Computed values

- LiLuScTaO6 in Pm: r²SCAN shear modulus G 69 GPa, Young's modulus (Y) 180 GPa
- CoIrO₃ in Pmn2₁, orthorhombic: r2SCAN+U calculated E_g 0.00 eV
- ZnBe(SeO₄)₂ in P-4, tetragonal: r²SCAN net spin moment 0.00 Bohr magnetons per atom
- SrPdBi₂ in I4/mmm, tetragonal, non-spin-polarized: r²SCAN ΔE_f -0.65 eV atom⁻¹
- Ni₂Pd₄Cu₃ in C2/m, monoclinic: r²SCAN shear modulus G 56 GPa, Young's modulus (Y) 153 GPa
- Ti₅O₈ in P1, triclinic: HSE ΔE_f -2.95 eV atom⁻¹
- LuFe3CoB in P6/mmm: r²SCAN bulk modulus B 156 GPa
- Zn2PdBr6 in C2/m: optB86b-vdW mass per unit volume 4.43 g/cm3, energy relative to the most stable decomposition products 40 meV/atom